Calculated properties

We ran optB86b-vdW on YNi4In (F-43m, #216) and found that its density of states within about 0.4 eV of the Fermi level is 0.780 states/eV per atom.

We ran DFT (r2SCAN) on Cd_Au in ZrAu2 (I4/mmm, #139) (1 in 18) and found that its density of states within about 0.4 eV of the Fermi level is 0.544 states/eV per atom.

When Ge_Al (next to 6 Al, 2 Cu, 2 Ti and 2 W) in Ti2WCuAl8 (Amm2, #38) (1 in 24) is calculated with hybrid DFT (HSE06), the density of states within about 0.4 eV of the Fermi level is 0.331 states/eV per atom.

When V_Si^{0} (site 3 of 6) in Si5C (P-4m2, #115) (48-atom cell) is calculated with DFT (r2SCAN) (remark: doubtful), the density of states within about 0.4 eV of the Fermi level is 0.122 states/eV per atom.

We ran DFT (PBEsol) on C_i^{0} in LuPtAl (Pnma, #62) (24-atom cell) and found that its density of states within about 0.4 eV of the Fermi level is 0.459 states/eV per atom.

When V_Ni^{0} (site 4 of 4) in RhNi4CuAl6 (Amm2, #38) (24-atom cell) is calculated with DFT (r2SCAN), the density of states within about 0.4 eV of the Fermi level is 0.367 states/eV per atom.

When Sc4TeSe (Cmcm) is calculated with rMS-RPBEl, the density of states within about 0.4 eV of the Fermi level is 0.817 states/eV per atom.

We ran DFT (r2SCAN) on B substituting for C (next to 3 Mo and 3 Ta) in Ta2Mo5C3N4 (P-6m2) (16.7% B) and found that its density of states within about 0.4 eV of the Fermi level is 0.441 states/eV per atom.

When P_N (site 2 of 5) in Zr5Ti3N8 (P4/mmm, #123) (6.25% P) is calculated with DFT (r2SCAN), the density of states within about 0.4 eV of the Fermi level is 0.389 states/eV per atom.

We ran r2SCAN+SOC on a neutral W vacancy (15-fold site) in V8W5 (R-3m) (52-atom cell) and found that its density of states within about 0.4 eV of the Fermi level is 0.930 states/eV per atom.

When a neutral Ni vacancy in ScNi4Cu (F-43m) (24-atom cell) is calculated with hybrid DFT (HSE06) (remark: doubtful: the cells may be in different spin or electronic states, so their differences needn't come from the stated change), the density of states within about 0.4 eV of the Fermi level is 0.304 states/eV per atom.

When Ge_Si^{0} in Ti2SiGe3 (C222, #21) (36-atom cell) is calculated with DFT (PBEsol), the density of states within about 0.4 eV of the Fermi level is 0.385 states/eV per atom.

We ran DFT (r2SCAN) on La4PdNi (P4/mcc, #124) and found that its density of states within about 0.4 eV of the Fermi level is 1.066 states/eV per atom.

When a neutral Zn-on-Sn antisite in Mg3Zn2Sn (P4/mmm) (54-atom cell) is calculated with r2SCAN+rVV10, the density of states within about 0.4 eV of the Fermi level is 0.320 states/eV per atom.

We ran DFT (PBEsol) on Fe substituting for Mn (3-fold site) in Mn23C6 (Fm-3m) (1 in 23) (remark: doubtful) and found that its density of states within about 0.4 eV of the Fermi level is 1.120 states/eV per atom, its spin polarisation near the Fermi level is 4.82 %, its net spin moment of the cell is 10.53 μB and its largest spin moment on one atom is 1.885 μB.

When V_Rh^{0} in HfRhSi (Pnma, #62) (24-atom cell) is calculated with hybrid DFT (HSE06), the density of states within about 0.4 eV of the Fermi level is 0.472 states/eV per atom.